DFT results

compound & system & method & remark & result \\
\hline
hydroxylated monoclinic HfO2(-111), with 2.3 terminal OH and 2.3 bridging OH per nm² & C atom (bonded to N and 3 C) of intact adsorbed tBuNH2, coverage 0.76 per nm² & r²SCAN ΔSCF on r²SCAN+rVV10 geometries & its lab check passed, but had no case like this & C 1s core-level binding energy (CLBE, from the surface's pre-adsorption vacuum level, aligned to one measured peak) 291.27 eV \\
hydroxylated monoclinic ZrO$_2$(-111) surface (4.5 bridging OH/nm²) & C atom (bonded to 3 H and Si; one of 3 alike) of intact adsorbed SiHMe3, coverage = 0.75/nm2 & HSE06 ΔSCF on r²SCAN+rVV10 geometries & its lab check passed, but had no case like this & C 1s core-level binding energy (CLBE, from the surface's pre-adsorption vacuum level, aligned to one measured peak) 289.39 eV \\
hydroxylated (0001) surface of hexagonal La$_2$O$_3$ with 10.0 OH groups per nm² & C atom (in C4H13HfN2O; bonded to 3 H and N; one of 4 alike) of the adsorbed product of the step O-Hf(NMe2)3* + H2O → O-Hf(NMe2)2(OH)* + HNMe2 (earlier: Hf(NMe2)4 binds at O-H and loses NMe2 as HNMe2), coverage = 0.83/nm2 & HSE06 ΔSCF on r²SCAN+rVV10 geometries & its lab check passed, but had no case like this; one of several forms of this termination; the surface is metastable, as it has a lower form; the product may have lower forms; a little less sure, as it converged slowly & C 1s core-level binding energy (CLBE, from the surface's pre-adsorption vacuum level, aligned to one measured peak) 288.99 eV \\
clean Ge(100)-p(2×2) surface with asymmetric dimers & C atom (in CH3; bonded to 3 H, and to Ge of the surface) of the adsorbed product of the step InMe3 → InMe2* + Me*, coverage = 0.78/nm2 & r²SCAN ΔSCF on r²SCAN+rVV10 geometries & its lab check passed, but had no case like this; the product may have lower forms & C 1s core-level binding energy (CLBE, from the surface's pre-adsorption vacuum level, aligned to one measured peak) 288.61 eV \\
clean Cu(111) & C atom (in C11H10Co2O5; bonded to O and Co, and to Cu of the surface; C-O 1.16 Å, C-Co 1.76 Å, C-surface Cu 2.19 Å; one of 2 alike) of the adsorbed product of the step CCTBA → CO* + C11H10Co2O5* (CCTBA dissociates at its Co-C bond), coverage = 1.14/nm2 & PBEsol ΔSCF on r²SCAN+rVV10 geometries & its lab check passed, but had no case like this; the product may have lower forms & C 1s core-level binding energy (CLBE, Fermi-level reference, aligned to one measured peak) 286.01 eV \\
(0001)-oriented α-Al$_2$O$_3$ with its surface hydroxylated to 15.3 bridging OH per nm² & C atom (in C3NiO3; bonded to O and Ni; one of 3 alike) of the adsorbed product of the step Ni(CO)4 → Ni(CO)3* + CO, coverage = 0.73/nm2 & r²SCAN ΔSCF on r²SCAN+rVV10 geometries & its lab check passed, but had no case like this; the product may have lower forms; less sure, as electrons probably drifted into a level that the hole pulls down & C 1s core-level binding energy (CLBE, from the surface's pre-adsorption vacuum level, aligned to one measured peak) 291.81 eV \\
(101) surface of α-cristobalite SiO$_2$ with a single-silanol density of 4.9 nm⁻² & C atom (in C9H21O3Ti; bonded to 3 H and C; one of 6 alike) of the adsorbed product of the step O-SiMe3* + Ti(OiPr)4 → O-Ti(OiPr)3* + SiMe3(OiPr) (earlier: SiMe3(NMe2) binds at O-H and loses NMe2 as HNMe2), coverage = 0.61/nm2 & r²SCAN ΔSCF on r²SCAN+rVV10 geometries & its lab check passed, but had no case like this; the product may have lower forms & C 1s core-level binding energy (CLBE, from the surface's pre-adsorption vacuum level, aligned to one measured peak) 290.24 eV \\
Si(100)-(2×1), with one OH and one H on each dimer, and every OH on the same side of the row & C atom (in a molecule with no bond to the surface; bonded to H and 2 C; one of 5 alike) of intact adsorbed benzaldehyde, coverage 0.85 per nm² & PBEsol ΔSCF on r²SCAN+rVV10 geometries & its lab check passed, but had no case like this; the surface is metastable, as it has a lower form; at best metastable, as a reacted form is lower; less sure, as electrons probably drifted into a level that the hole pulls down & C 1s core-level binding energy (CLBE, from the surface's pre-adsorption vacuum level, aligned to one measured peak) 290.03 eV \\
clean Mo(110) & C atom (bonded to 3 H and C; one of 8 alike) of intact adsorbed Hf(NEt2)4, coverage = 0.65/nm2 & RPBE ΔSCF on r²SCAN+rVV10 geometries & its lab check passed, but had no case like this & C 1s core-level binding energy (CLBE, Fermi-level reference, aligned to one measured peak) 284.97 eV \\
amorphous Ta$_2$O$_5$ with 4.7 OH groups/nm² & C atom (in C9H17N2Zr; bonded to 3 H and N; one of 4 alike) of the adsorbed product of the step O-H* + ZrCp(NMe2)3 → O-Zr(C5H5)(NMe2)2* + HNMe2, coverage = 0.79/nm2 & HSE06 ΔSCF on r²SCAN+rVV10 geometries & its lab check passed, but had no case like this; one small patch, and a learned potential made the glass; the surface is metastable, as it has a lower form; the product may have lower forms & C 1s core-level binding energy (CLBE, from the surface's pre-adsorption vacuum level, aligned to one measured peak) 290.63 eV \\
hydroxylated wz-ZnO(0001) (5.6 μ-OH nm⁻²) & C atom (bonded to 3 H and C; C-C 1.53 Å) of intact adsorbed acetylacetone (enol), coverage = 0.92/nm2 & HSE06 ΔSCF on r²SCAN+rVV10 geometries & the slab has an unscreened polarization field; the slab's own field lowers the top's lines by roughly 0.2 eV against the substrate's; at best metastable, as a reacted form is lower; a bond of the surface opens & C 1s core-level binding energy (CLBE, from the surface's pre-adsorption vacuum level, aligned to one measured peak) 288.08 eV \\
1 ML H(fcc)/Ru(0001) & C atom (in a molecule with no bond to the surface; bonded to 3 H and C; one of 2 alike) of intact adsorbed Ru(EtCp)2, coverage = 0.99/nm2 & RPBE ΔSCF on r²SCAN+rVV10 geometries & its lab check passed, but had no case like this & C 1s core-level binding energy (CLBE, Fermi-level reference, aligned to one measured peak) 284.26 eV \\
clean bixbyite In$_2$O$_3$(111) surface & C atom (bonded to 3 H and C; 2.3 Å above the adsorbate-free surface's top heavy atom; one of 3 alike) of intact adsorbed Hf(NEtMe)4, coverage = 0.56/nm2 & r²SCAN ΔSCF on r²SCAN+rVV10 geometries & its lab check passed, but had no case like this & C 1s core-level binding energy (CLBE, from the surface's pre-adsorption vacuum level, aligned to one measured peak) 289.88 eV \\
bare NiSi (010) substrate (Pnma axes, b < a, c) & C atom (in C3H10NSi; bonded to 3 H and Si; one of 3 alike) of reacted SiMe3(NHSiMe3) (split into C3H9Si (on Si) and C3H10NSi (on Si)), coverage = 0.44/nm2 & r²SCAN ΔSCF on r²SCAN+rVV10 geometries & its lab check passed, but had no case like this; the thin slab distorts; the surface is metastable, as it has a lower form; other products may be lower; a charge-transfer final state, so the main line may lie higher & C 1s core-level binding energy (CLBE, Fermi-level reference, aligned to one measured peak) 284.31 eV \\
hydroxylated β-Ga2O3(010), with 5.8 terminal OH and 5.8 bridging OH per nm² & C atom (in C2H5Ga; bonded to 3 H and C) of the adsorbed product of the step O-H* + O-GaEt2* → (O)2GaEt* + C2H6 (earlier: GaEt3 binds at O-H and loses Et as C2H6), coverage 0.73 per nm² & PBEsol ΔSCF on r²SCAN+rVV10 geometries & its lab check passed, but had no case like this; the product may have lower forms & C 1s core-level binding energy (CLBE, from the surface's pre-adsorption vacuum level, aligned to one measured peak) 289.36 eV \\
clean Si$_{0.5}$Ge$_{0.5}$(100)-p(2×2) with buckled dimers & C atom (in C2H6N; bonded to 3 H and N; one of 2 alike) of reacted HfCp(NMe2)3 (split into C9H17HfN2 (on Ge) and C2H6N (on Si)), coverage = 0.82/nm2 & r²SCAN ΔSCF on r²SCAN+rVV10 geometries & its lab check passed, but had no case like this; one random arrangement of the alloy; other products may be lower & C 1s core-level binding energy (CLBE, from the surface's pre-adsorption vacuum level, aligned to one measured peak) 290.26 eV \\
Pt(111) surface with a 1/4 ML (2×2) oxygen overlayer in fcc hollow sites & C atom (in C5H4N; bonded to H and 2 C; 3.1 Å above the adsorbate-free surface's top heavy atom; one of 2 alike) of reacted pyridine (split into C5H4N (on O and Pt) and H (on Pt)), coverage = 0.94/nm2 & r²SCAN ΔSCF on r²SCAN+rVV10 geometries & its lab check passed, but had no case like this; other products may be lower & C 1s core-level binding energy (CLBE, Fermi-level reference, aligned to one measured peak) 283.84 eV \\
clean Co(0001) & C atom (bonded to 3 H and C; one of 3 alike) of intact adsorbed tBuCOOH, coverage = 1.19/nm2 & PBEsol ΔSCF on r²SCAN+rVV10 geometries & its lab check passed, but had no case like this; the hole is probably overscreened in this small cell; a charge-transfer final state, so the main line may lie higher & C 1s core-level binding energy (CLBE, Fermi-level reference, aligned to one measured peak) 285.82 eV \\
hydroxylated (001) face of anatase-phase TiO$_2$ bearing 4.7 terminal OH groups per square nanometer & C atom (in C5H9N2, which has no bond to the surface; bonded to H, C and N; one of 2 alike) of reacted 1,3-dimethylimidazol-2-ylidene (turned into C5H9N2 (with H from the slab, with no bond to the surface)), coverage = 0.78/nm2 & r²SCAN ΔSCF on r²SCAN+rVV10 geometries & the real surface's full reconstruction is left out; other products may be lower & C 1s core-level binding energy (CLBE, from the surface's pre-adsorption vacuum level, aligned to one measured peak) 292.42 eV \\
bare cubic TaN(100), distorted & C atom (bonded to H, C and N, and to Ta of the surface; one of 2 alike) of intact adsorbed pyrrole, coverage 0.65 per nm² & RPBE ΔSCF on r²SCAN+rVV10 geometries & its lab check passed, but had no case like this; the thin slab distorts; the surface is metastable, as it has a lower form; the slab is probably too thin, so it may be 0.4 eV off & C 1s core-level binding energy (CLBE, Fermi-level reference, aligned to one measured peak) 284.98 eV \\
clean β-Si$_3$N$_4$(0001) surface & C atom (bonded to 2 F and C, and to Si of the surface) of intact adsorbed hexafluorobutadiene, coverage = 0.67/nm2 & HSE06 ΔSCF on r²SCAN+rVV10 geometries & its lab check passed, but had no case like this; the surface is metastable, as it has a lower form; at best metastable, as a reacted form is lower & C 1s core-level binding energy (CLBE, from the surface's pre-adsorption vacuum level, aligned to one measured peak) 294.41 eV \\
bare AlN(10-10) & C atom (in C6H16NSi; bonded to 3 H and C; C-C 1.54 Å; one of 3 alike) of reacted SiH3(NiPr2) (split into C6H16NSi (on Al and N) and H (on Al)), coverage 1.08 per nm² & r²SCAN ΔSCF on r²SCAN+rVV10 geometries & its lab check passed, but had no case like this; other products may be lower & C 1s core-level binding energy (CLBE, from the surface's pre-adsorption vacuum level, aligned to one measured peak) 290.35 eV \\
bare Ir(111) & C atom (bonded to H, 2 C and Hf) of intact adsorbed HfCp(NMe2)3, coverage 0.98 per nm² & PBEsol ΔSCF on r²SCAN+rVV10 geometries & its lab check passed, but had no case like this; partly dissociated, with a bond stretched by over 18% & C 1s core-level binding energy (CLBE, Fermi-level reference, aligned to one measured peak) 283.78 eV \\